rhombohedral Ta5Ti2 [R-3m] / MACE-MPA-0 (machine-learned potential) (remark: without LO-TO splitting) / highest phonon wavenumber at q = 0 (without LO–TO splitting) 200 cm-1
Cu2C3S3 [P-1], at 3 GPa / DFT-r2SCAN / density of states within about 0.4 eV of the Fermi energy 0.198 states/eV per atom
ZrCo5 [F-43m] / LAK / density of states within about 0.2 eV of the Fermi energy 0.994 states/eV per atom / electron spin polarization in an energy window around EF -51.67 % / highest spin moment of any atom 1.993 μB
cubic Tl2MoNaF6 [Fm-3m] / mBJ / calculated energy gap 3.39 eV
tetragonal BeMg3N2O [P4/mmm] / DFT-HSE06 / calculated Eg^dir 2.553 eV / G_VRH 75.25 GPa / Young's modulus E in the Hill approximation 190.9 GPa / single-crystal elastic constant C11 301.4 GPa / single-crystal elastic constant C12 23.16 GPa / single-crystal elastic constant C13 64.15 GPa
monoclinic Ti2MgN [C2/m] / DFT-PBEsol / calculated energy gap 0.00 eV
CoAgCu3 [R3m] / DFT-PBEsol / volume 12.4 A^3/atom
C18H12P4 [P-1], at 1 GPa / rVV10 / average electron effective mass 0.69 m₀
tetragonal HgF [I4/mmm] / HSE06+D3 / calculated Eg^dir 3.671 eV
rhombohedral AlCu2Ba [R-3m] / HSE12s / volume 23.8 A^3/atom
rhombohedral SnGe3Si10 [R3m], (0001) biaxial strain, ε = +2% / DFT-PBEsol / volume 22.1 A^3/atom
rhombohedral In2AuAg3MgCa [R3m], R3m site ordering, fraction of unlike pairs = 17% / DFT-PBEsol / formation enthalpy -0.31 eV atom⁻¹
orthorhombic Pt4Zr2HfGe4 [Immm], 2 GPa / DFT-r2SCAN (remark: doubtful: the average over energy may be far from the value at the Fermi level itself, and can even change the other way) / density of states within about 0.4 eV of the Fermi energy 0.304 states/eV per atom
Ag2HfTeO6 [R3] / DFT-r2SCAN (remark: doubtful) / hole conductivity effective mass (directional harmonic mean) 2.403 m₀
B19 PtTi [Pmma] / DFT-PBEsol / formation enthalpy -0.95 eV atom⁻¹
tetragonal Sn2Ag5 [P4/mmm] / DFT-r2SCAN (remark: doubtful: it relaxed to a cell whose proportions differ from the given one's by over 8%) / lowest ω_opt(Γ) (< 0 if imaginary) 27.73 cm-1